Simulation summary

formula  system  method  remark  infrared intensity I_⊥ (per cell, field perpendicular to the surface plane) [km/mol]
amorphous InGaZnO4 surface with 6.9 OH groups per nm²  band of the W-O stretch of O bonded to Ga and W (mixed with the Ga-O stretch of O bonded to Ga and W; one mode per cell) at the reacting site before the step O-H* + O-WF5* → (O)2WF4* + HF (earlier: WF6 binds at O-H and loses F as HF), 1.2 nm² per periodic cell  rev-vdW-DF2  not checked against measurements; one small patch, and a learned potential made the glass  27
α-cristobalite SiO2(101) with 4.9 single silanols per nm²  band of the scissor of CH2 bonded to C and Zn (one mode per cell) at the reacting site after the step Hf-O-H* + ZnEt2 → Hf-O-ZnEt* + C2H6 (earlier: HfCl4 binds at O-H and loses Cl as HCl, then H2O replaces the grafted group's Cl with OH, releasing HCl (three times)), 1.6 nm² cell  r2SCAN+rVV10  not checked against measurements; the product may have lower forms  0.6
2×1-reconstructed (100) face of silicon with each row consisting of identically oriented NH2–Si–Si–H dimers  band of the rock of CH3 bonded to N (mixed with the rock of CH3 bonded to C; the lower in wavenumber of 2 such; 6 modes per cell) at the reacting site after the step N-H* + Hf(NEtMe)4 → N-Hf(NEtMe)3* + HNEtMe, 1.2 nm² per periodic cell  rev-vdW-DF2  not checked against measurements; the product may have lower forms  2.6